DFT results

Within rev-vdW-DF2, the SiH2F2/TiSi2(021) adsorption system (C49 phase, Si outermost layer, axes ordered a < c < b) (remark: some starts fell apart, so it may be short-lived) is found to have a shortest Si–Ti bond length between adsorbate and surface of 3.05 angstrom, a shortest H–Ti bond length between adsorbate and surface of 1.89 angstrom, a r_max(F–Si), adsorbate-internal bonds of 1.61 angstrom and a r_max(Si–H), adsorbate-internal bonds of 1.54 angstrom.